DFT results

compound & method & remark & log10 of the forward rate constant in s⁻¹ (200 °C) & log10 of the forward rate constant in s⁻¹ (300 °C) & log10 of the forward rate constant in s⁻¹ (400 °C) & log10 of the backward rate constant in s⁻¹ (300 °C, per site at unit coverages) \\
\hline
elementary step SiFI* + * → SiF* + I* on Mo$_3$Si(110) with Si termination & harmonic transition-state theory on r2SCAN+rVV10//rev-vdW-DF2 & the same calculation in rev-vdW-DF2 missed its lab check on barriers & 10.4 & 10.9 & 11.2 & 9.8 \\